Simulation summary

crystal	theory	Y-Cl bond distance, center to ligand [Å]	Y-As bond distance, center to ligand [Å]	IAO charge on the central Y [e]	Bader partial charge on the Y centre [e]
gaseous YCl3(AsH3)	PBE0-D3(BJ)	2.449	2.989	1.14	2.10